Computed values

Q: What does DFT-HSE06 give for HfSi₂N₄ in P3̄m1?
A: The theoretical electronic band gap is 2.13 eV.

Task: estimate the DFT-r2SCAN result for Ag₂B₄O₇ in P31m (spin-unpolarized).
Answer: theoretical electronic band gap 1.43 eV

Q: What does DFT-HSE06 give for AlTaO4 in I41md?
A: The theoretical electronic band gap is 4.31 eV.

Q: What does DFT-r2SCAN give for BaCaPd₄Si₄ in P4/nmm?
A: The crystal density is 6.21 g/cm³, the signed distance to the hull of all other phases (positive above) is 64 meV per atom, the atomization energy per atom is 4.65 eV per atom and the N(E_F) is 0.48 per eV per atom.

Q: What does DFT-HSE06 give for SrCa₃N₂F₂ in P4̄m2?
A: The formation energy per atom is -1.99 eV per atom.

Q: What does G0W0 with spin-orbit coupling give for Sc7Ga(AsO4)8 in C2/m?
A: The theoretical electronic band gap is 6.36 eV.

Task: estimate the DFT-r2SCAN result for CaAu₃Cd₂(101̄3) in P6₃/mmc.
Answer: work function φ 3.82 eV

Task: estimate the DFT-r2SCAN result for Sr₂MnTaO₆ in I4/m.
Answer: bulk modulus 159 GPa